Calculated properties

Formula & Symmetry & Case & Method & Remark & Specific surface energy [J/m^2] \\
\hline
CoTi$_{6}$Se$_{2}$(10-10) surface & P-62m, #189 & 5.9 Å thick film & vdW-DF3-opt2 & - & 1.6 \\
Mg2Hf2Ti & I4/mmm & (110) surface, 4.2 Å film & GGA-PBEsol & - & 1.4 \\
ZnZr$_{2}$Si(010) surface & Amm2, #38 & 9.5 Å thick film & GGA-PBEsol & - & 2.3 \\
CrZr$_{2}$N$_{3}$(010) surface & Immm, #71 & 9.0 Å thick film & r2SCAN+rVV10 & doubtful: it includes the strain energy of another functional's geometry & 1.6 \\